With binary-encounter-Bethe (BEB) theory on G0W0 levels//ωB97X-D3(BJ), we obtain for gaseous SbCl3(SMe2) (name: trichloro(dimethyl sulfide)antimony) (remark: not checked against measurements) an electron kinetic energy at the ionisation cross-section peak (E_peak) of 65 eV. With binary-encounter-Bethe (BEB) theory on Hartree-Fock orbitals with an ωB97M-V threshold, we obtain for gaseous Ru(EtCp)Et(CO) (name: carbonyl(ethyl)(ethylcyclopentadienyl)ruthenium) (remark: not checked against measurements) a k_ion (Maxwellian electrons, k_BT = 2 eV) of 1.3e-15 m³/s. With harmonic transition-state theory on rev-vdW-DF2, we obtain for the reaction MoO2Cl2* → MoOCl2* + O* on Mo(110) precovered with 14.3 Al per nm² (1.12 nm² cell) (remark: this method missed its lab check on clean surfaces' barriers; it may split as it lands; may be too fast, as any rise to the separated fragments isn't counted) a log10 of the rate constant of the forward reaction in s⁻¹ at 200 °C of 7.9, a log10 of the rate constant of the forward reaction in s⁻¹ at 300 °C of 8.9 and a log10 of the rate constant of the forward reaction in s⁻¹ at 400 °C of 9.6. With LC-ωPBE-D3(BJ)/SMD//B3LYP-D4 with no outer waters, we obtain for the aqueous conversion of [Hf(HPO4)(OH)(H2O)4]⁺ (pentagonal bipyramidal, singlet, ligand bound by 2 phosphoryl O, protonated at phosphoryl O) to [Hf(H2PO4)(OH)2(H2O)4]⁺ (pentagonal bipyramidal, singlet, ligand bound by 1 phosphoryl O, protonated at phosphoryl O ×2) (balanced by liquid water; ligand, in any protonation state: phosphate) (remark: not checked against measurements) a standard Gibbs free energy change at 25 °C of 18.1 kJ mol⁻¹. Calculations on S diffusion along the Σ13 (320)[001] symmetric tilt grain boundary in fcc Cu with RPBE (remark: the same calculation in r2SCAN missed its lab check; may depend on the cell's width) yield a diffusion barrier of the S interstitial or interstitialcy along [001] of 0.81 eV and a diffusion barrier of the S interstitial or interstitialcy along [2-30] of 1.12 eV. Calculations on a near-interface V_O–N defect in the Al₂O₃/GaN(0001) stack (1.1 Å into the amorphous Al2O3 from interface 2, the N face, (000-1), of GaN against Al2O3) with r²SCAN (remark: one site in one model; the same calculation in HSE06 missed its lab check) yield a (0/-1) charge transition level above the VBM of GaN of 1.41 eV. With DD-PBE0 on HSE06 geometries, we obtain for F on O's site next to interstitial F in monoclinic ZrO2 (P21/c) (charge -1, spin 1/2, on the O site with 3 Zr at a mean 2.09 Å, about C1 symmetry, nucleus: Zr with 6 O at 2.13 to 2.30 Å and 2 F at 2.31 to 2.52 Å, with the most spin) an atomic spin population (Voronoi partitioning) of 0.503 electrons. Calculations on gaseous Si(CH2Ph)Cl3 (name: (benzyl)trichlorosilane) with binary-encounter-Bethe (BEB) theory on G0W0 levels//ωB97X-D3(BJ) (remark: not checked against measurements) yield an electron kinetic energy at the ionisation cross-section peak (E_peak) of 70 eV. Calculations on the band of the rock of CH3 bonded to Al (mixed with the antisymmetric Al-O stretch of O bonded to three Al; bend of OH bonded to two Al; the highest in wavenumber of 3 such; one mode per cell) at the reacting site after the step O-SiMe3* + Al2Me6 → O-Al2Me5* + SiMe4 (earlier: SiMe3(NMe2) binds at O-H and loses NMe2 as HNMe2) on hydroxylated α-Al2O3(0001), with 15.3 bridging OH per nm² (1.4 nm² cell) with PBEsol (remark: not checked against measurements; the product may have lower forms; rough, from few k-points) yield an I_IR per cell (in-plane, x + y) of 140 km/mol. Calculations on Hf on Si's site next to S on O's site in alpha-quartz SiO2 (P3221) (charge +3, spin 1/2, about C1 symmetry, nucleus: O with 2 Si at 1.59 to 1.64 Å, 3.01 Å from the atom with the most spin) with r²SCAN on HSE06 geometries (remark: in a test radical the isotropic part was over 25% off the all-electron value) yield a ¹⁷O isotropic hyperfine coupling constant of -6.80 MHz and a ¹⁷O anisotropic HFCC A_aniso (A∥ = A_iso + 2A_aniso) of -2.23 MHz. Calculations on an added O atom (bonded to 2 Si at 1.64 Å with an angle of 122°; 3.6 Å into the amorphous Si4O5N2 from the interface) at an N dangling bond (backed by two Si) with O in place of the N (charge 0; 3.6 Å into the amorphous Si4O5N2 from the interface) in a stack of (001)Si/Si₄O₅N₂ structure with HSE06 (remark: one small model of the interface) yield a net charge on O from ground-state IAO population analysis of -0.91 e. With rev-vdW-DF2//r²SCAN+rVV10, we obtain for the reconstructed clean β-Si₃N₄(0001) surface after adsorption of 9.3 Cl/nm² (1.50 nm² cell) (remark: a rebuilt layer, which a real surface needn't reach) a ΔE_vac vs. the unmodified surface (referenced to the potential deep in the slab) of 0.40 eV. With r²SCAN, we obtain for the (C_B–O_N) defect complex in cubic BN (charge -1, Cs symmetry, atom: the defect's O, with 3 B as neighbours) an ω_E (stiffest axis, all other atoms clamped) of 821 cm-1, a single-atom vibrational frequency along the axis of intermediate stiffness with all other atoms frozen of 812 cm-1 and an Einstein wavenumber along the softest principal axis (all other atoms fixed) of 516 cm-1. With HSE06, we obtain for Al on Ga's site with added H near the interface of amorphous SiO2 on β-Ga2O3(-201) (2.5 Å into the β-Ga2O3 from interface 1) (remark: one site in one model; shallow levels aren't counted; its depth differs with its charge) a ground-state charge q at the p-type limit (E_F = VBM) of β-Ga₂O₃ of 3 e and a stable defect charge with Fermi energy at the conduction band bottom of β-Ga₂O₃ of 1 e. With r²SCAN ΔSCF on HSE06 geometries, we obtain for an added F atom (bonded to 1 Ga at 1.92 Å and 1 In at 2.09 Å with an angle of 131°; 2.5 Å into the amorphous InGa3Zn2O8 from the interface) at an O vacancy with added 2 F (charge 0; 2.4 Å into the amorphous InGa3Zn2O8 from the interface) in a stack of a-HfO₂/a-InGa₃Zn₂O₈ stack (remark: atoms' shifts narrowly missed their lab check; one small model of the interface) a F 1s photoelectron binding energy E_b (from the a-InGa₃Zn₂O₈ valence-band top, scale anchored to one experimental line) of 683.47 eV. With TASK, we obtain for a vacant O site near the interface of SiO₂ on both polar faces of Al₀.₂₅Ga₀.₇₅N (1.4 Å into the amorphous SiO2 from interface 2, the N face, (000-1), of Al0.25Ga0.75N against SiO2, at a site bonded to 2 Si) (remark: one site in one model; a metastable level in HSE06; not converged with the cell's size; the same calculation in HSE06 missed its lab check) a (+2/+1) charge transition level above the VBM of Al₀.₂₅Ga₀.₇₅N of 2.31 eV. With r²SCAN, we obtain for the (N_O–Hᵢ) defect complex in bixbyite In₂O₃ (Ia-3, #206) (net spin 1 μB at charge +1 and 0 μB at charge 0, in a metastable form at charge 0) (remark: one charge is never the lowest (negative U); the host also self-traps holes; such energies were too low in their lab check) a vertical optical emission energy, defect to valence band, charge 0 before capture of 0.13 eV. With HSE06//r²SCAN+rVV10, we obtain for a single V adatom on monolayer 1T-SnS2 (remark: the same calculation in r2SCAN+rVV10 missed its lab check on barriers; the program warned about an electronic state; may depend on the cell and k-mesh) an adatom migration barrier for hopping in the most favourable direction of 1.135 eV. With r²SCAN, we obtain for the (Sc_Si–Cᵢ) defect complex in 4H-SiC (on the quasi-cubic site of Si, net spin 0 μB at charge +3 and 1 μB at charge +2) (remark: the same atoms are lower as another defect; one charge is never the lowest (negative U); an unsure charge correction; one charge would lose its carrier to a band) a configuration coordinate displacement ΔQ for the +3/+2 transition of 0.83 amu^½ Å and a peak atomic displacement for the +3/+2 charge-state pair of 0.08 Å. Calculations on O* on Rh(211) at an acac* precoverage of 1.7 nm⁻² (1.78 nm² cell, acac: acetylacetonate) with r²SCAN+rVV10//rev-vdW-DF2 (remark: the same calculation in rev-vdW-DF2 missed its lab check on clean surfaces; the slab's lower magnetic state isn't used) yield a formation energy referenced to gas-phase H₂O and H₂ of 0.09 eV. With rev-vdW-DF2//r²SCAN+rVV10, we obtain for the ligand transfer F* + Sn(acac)2 → acac* + SnF(acac), which hands acac to a top Ca atom (originally bonded to 7 F) on CaF₂ (111) (1.52 nm² cell) (remark: not checked against measurements) an E_ads before reaction (negative = bound) of -0.84 eV, a reaction energy from the separated reactants to the separated products of 0.30 eV, an energy of reaction from the isolated reactants to the adsorbed products, without desorption of -0.85 eV and an energy of the desorbed gaseous product relative to its adsorbed state of 1.15 eV. Calculations on a Ga atom (bonded to 5 O; 3.97 Å from the defect) at interstitial H (charge -1; as H on metal; nearest metals Zn at 1.7 Å, Zn at 1.8 Å, In at 3.0 Å, Ga at 3.0 Å and In at 3.2 Å) in amorphous In-Ga-Zn-O (In:Ga:Zn = 2:1:2) with HSE06 on r²SCAN geometries (remark: such values missed their lab check; a learned potential made the glass; usually not the lowest form at this charge; the sign means little, as η is near 1) yield a ⁷¹Ga NMR quadrupolar coupling parameter C_Q of -17.0 MHz. With RPBE//rev-vdW-DF2, we obtain for the reaction cyclo[CCH2CH2CHCHCHCH2CH]* + O* → cyclo[CCH2CH2CCHCH2CHCH]* + OH* on Ir(100) an energy barrier measured from the isolated adsorbed reactants of 1.04 eV. Calculations on the (F_O–Hf_La) defect complex in hexagonal La₂O₃ (in its lowest form at each charge) with DD-r²SCAN (remark: not checked against measurements) yield a ΔV_rel (q = +1, E_F = E_V) of -2.7 Å³ and a relaxation volume ΔV_rel of the +1 charge state, Fermi energy at the conduction band edge of -2.3 Å³.